AM05 gives Li3AlCu12 (space group #229) (remark: doubtful: it includes the strain energy of another functional's geometry) an enthalpy of mixing ΔH_mix from the Pm-3m end members LiCu3 and AlCu3 of -6.062 meV per atom.